| Formula | Method | d-band center of surface-layer Au relative to the Fermi level [eV] |
|---|---|---|
| (111) face of gold | r²SCAN+rVV10 | -3.71 |